First-principles data

r2SCAN+rVV10 predicts that Bi3SbTe6 (R3m) has a calculated lowest direct bandgap of 0.57 eV.

r2SCAN+rVV10 gives ScSbF6 (P42/mcm) a calculated lowest direct bandgap of 4.14 eV.

PBE0 gives Rb2LaF5 (Pnma) a calculated lowest direct bandgap of 9.32 eV, a density of 4.25 g/cm^3 and a decomposition energy (negative if stable) of -6 meV/atom.

r²SCAN predicts that InAlN2 (Pna21) has a calculated lowest direct bandgap of 2.04 eV. Experiment gives Al0.5In0.5N (alloy, wurtzite, P63mc) an optical gap of 2.56 eV (film, sputtered on sapphire, degenerate n-type 10^20-10^21 cm-3, Burstein-Moss shifted).